Computed values

Crystal, System, Method, Remark, E_ads of the molecule (negative = bound) [eV]
amorphous SiO2 surface with an OH density of 4.1 nm⁻², "bis(ethylcyclopentadienyl)ruthenium adsorbed on a full inhibitor layer of butanoic acid (bound by nPrCOOH + OH* → C4H7O2* + H2O; 3.4 per nm²), surface cell area 1.45 nm²", r²SCAN+rVV10, not checked against measurements; one patch of a glass that a learned potential made; the slab has a lower form, -0.85
amorphous Si3N4 with surface densities of 4.3 NH2 and 4.3 NH per nm², "tetrakis(dimethylamido)hafnium adsorbed on a full inhibitor layer of butyltrihydroxysilane (bound by Si(nBu)(OH)3 + NH2* → SiC4H11O3* + NH3; 3.4 per nm²), less one molecule per cell,, surface cell area 1.16 nm²", ωB97M-V//r²SCAN+rVV10, not checked against measurements; one patch of a glass that a learned potential made; the reference layer relaxed to a lower form; the slab has a lower form, -1.36
bare (0001) face of ruthenium, "HfCl4 adsorbed on a full inhibitor layer of benzotriazole (bound by benzotriazole → C6H5N3*; 1.9 per nm²), less one molecule per cell,, surface cell area 1.57 nm²", r²SCAN+rVV10, not checked against measurements, -3.10
amorphous HfO2 surface with an OH density of 6.7 nm⁻², "trimethoxy(propyl)silane adsorbed, surface cell area 1.19 nm²", r²SCAN+rVV10, not checked against measurements; one patch of a glass that a learned potential made, -1.54
bare (110) face of tungsten, "H2 adsorbed on a full inhibitor layer of hexafluoroacetylacetone (enol) (bound by Hhfac → C5HO2F6* + ½ H2; 2.0 per nm²), surface cell area 1.48 nm²", optB88-vdW//r²SCAN+rVV10, r2SCAN+rVV10 missed its lab check on layers' densities and losses; the adsorbed molecule has a nearly broken bond, -0.44